Q: What does r²SCAN on r²SCAN+rVV10 geometries give for a free-standing (001) slab of polar orthorhombic (Pca21) Hf₀.₅Zr₀.₅O₂ with 6 cation layers (polar axis c, Hf and Zr in alternate planes, 1×2 cell, with 2 × (OH⁻ added on the positive face and H⁺ added on the negative face), doped with 1 Ca for Hf and 1 O vacancy per 53 Å² cell, dopants in the outermost cation layer at the polarization's positive face) (remark: not checked against measurements; includes a lasting rearrangement of the host)?
A: The ΔE_sol per Ca, B1 CaO → m-HfO₂ is -0.592 eV per Ca.